1. Li2TiF6 (P42/mnm), at 9 GPa: HSE06 theoretical band-gap energy 6.81 eV
2. monoclinic RbKCuP (No. 11): HSE06 (remark: doubtful) hole conductivity effective mass (directional harmonic mean) 2.499 m0
3. AsSbSeTe2 (R3m): PET-OMat-S+D3(BJ) (machine-learned potential) E_f -0.09 eV atom⁻¹
4. Nb2PdS4 (C2/m): HSE06 E_f -1.01 eV atom⁻¹
5. Sb3Se4 (P63/m): PBEsol E_f -0.09 eV atom⁻¹
6. trigonal In2Sn7 (No. 162), -0.5% biaxial strain in the (0001) plane: PBEsol (remark: doubtful) energy relative to the unstrained structure 0.412 meV/atom
7. cubic NbMo15 (No. 221): PET-OMAD-S (machine-learned potential) volume per atom 15.5 Å3/atom
8. rhombohedral In7GaP5Sb3 (No. 160), +0.75% biaxial strain in the (0001) plane: r2SCAN energy relative to the unstrained structure 1.207 meV/atom, average of the two in-plane principal stresses (tension taken as positive) 0.895 GPa